DFT results

normal spinel Mg2TiO4 (Fd-3m), at 10 GPa | rigid-ion Morse (force field) | cell volume per atom 10.2 Å³/atom
Nb₂CN (Pmc2₁), under an applied pressure of 4.5 GPa | GGA-PBEsol | cell volume per atom 13.0 Å³/atom